Simulation summary

Task: estimate the r2SCAN shifted to the HSE06 gap result for the thallium barium plutonium oxide TlBa2PuO6 (space group C2/m).
Answer: real part of the refractive index at 589 nm with the electric field 21° off the a axis 2.59, real part of the refractive index for E ∥ b at 589 nm 2.65 and principal refractive index at 589 nm (axis inclined 12° to c) 2.65

Task: estimate the r2SCAN result for SrMgSF2 (space group P4mm).
Answer: electron effective mass for density of states calculations 0.44 m_0, Nc at 300 K 7.4e+18 cm⁻³, splitting between the lowest and second-lowest conduction bands 0.45 eV, effective mass of holes 1.3 m_0, hole density-of-states effective mass 4.8 m_0 and valence band effective density of states Nv at 300 K 2.7e+20 cm⁻³

Q: What does r2SCAN give for the Fe-Co-Ni compound Fe3Co2Ni3 (space group Immm)?
A: The n(Fe 3d) per atom summed over filled states is 6.7, the DOS-weighted average of E − EF over occupied Fe 3d states is -3.07 eV, the n(Co 3d) per atom summed over filled states is 7.8, the DOS-weighted average of E − EF over occupied Co 3d states is -2.82 eV, the n(Ni 3d) per atom summed over filled states is 8.8 and the DOS-weighted average of E − EF over occupied Ni 3d states is -2.45 eV.

Q: What does r2SCAN give for the Np-Fe-Al compound NpFe4Al8 (space group I4/mmm)?
A: The reflectance at a wavelength of 450 nm is 51 %, the reflectance at a wavelength of 550 nm is 53 %, the reflectance at a wavelength of 633 nm is 55 % and the reflectance at a wavelength of 650 nm is 55 %.

Q: What does r2SCAN give for the Zr-Al-Sn compound Zr6AlSn (space group P-6m2)?
A: The lightness in the CIE L*a*b* color space is 79, the a* value is 0.00, the CIELAB b* is 0.00 and the CIELAB chroma C* is 0.00.

Task: estimate the r2SCAN result for CuAg4Ga2 (space group Cmmm).
Answer: Ga quadrupolar coupling magnitude 12.4 MHz and maximum gallium nuclear quadrupole resonance (NQR) frequency 6.54 MHz

Q: What does HSE06 give for the barium indium gallium sulfide Ba2InGaS5 (space group Cmc21)?
A: The theoretical energy gap is 2.68 eV.

Task: estimate the r2SCAN result for the Ti-Cu-Ga compound Ti6CuGa5 (space group Cmmm).
Answer: NN Ti–Ga separation 2.71 angstrom and NN Cu–Ga separation 2.72 angstrom

Q: What does r2SCAN+U give for Cu8Fe2O5(PO4)4 (space group C2)?
A: The electron band mass is 11.00 m_0.

Q: What does r2SCAN give for the Y-Ag-Zn compound Y3Ag2Zn2 (space group C2/m)?
A: The Y 4d partial density of states at the Fermi level per eV per Y atom is 0.90, the Ag 4d partial density of states at the Fermi level per eV per Ag atom is 0.052 and the Zn 3d partial density of states at the Fermi level per eV per Zn atom is 0.009.

Q: What does r2SCAN+rVV10 shifted to the HSE06 gap give for Ba3Si4As6 (space group P21/m)?
A: The n(589 nm, E ⊥ ab) is 3.57, the real part of the refractive index for E ∥ b at 589 nm is 3.66 and the real part of the refractive index for E ∥ a at 589 nm is 3.75.

Q: What does r2SCAN give for the lanthanum nickel carbide La4Ni2C5 (space group Pmm2)?
A: The elastic stiffness C11 is 176 GPa, the elastic stiffness C12 is 78.2 GPa, the elastic stiffness C13 is 71.6 GPa, the elastic stiffness C22 is 152 GPa, the elastic stiffness C23 is 53.7 GPa and the elastic stiffness C33 is 214 GPa.

Task: estimate the r2SCAN result for the 99Ru Mössbauer spectrum of Sc4Ru7Ge6 (space group Im-3m).
Answer: average isomer shift relative to Ru metal -0.29 mm/s

Task: estimate the r2SCAN+SOC result for PbUO2(SeO3)2 (space group Pmc21).
Answer: valence-band spin splitting 13 meV, spin-splitting coefficient αVB 0.13 eV Å and energy separation of the spin-split conduction bands 3 meV

Q: What does r2SCAN+rVV10 give for the potassium yttrium uranium sulfide K4YU3S8 (space group R-3m)?
A: The NN Y–S separation is 2.78 angstrom, the NN U–S separation is 2.81 angstrom and the NN K–S separation is 3.17 angstrom.

Task: estimate the r2SCAN result for Pb4LuSb3O13 (space group R3m).
Answer: average QTAIM charge of Pb 1.39 e, average QTAIM charge of Lu 2.24 e, average QTAIM charge of Sb 3.09 e and average QTAIM charge of O -1.31 e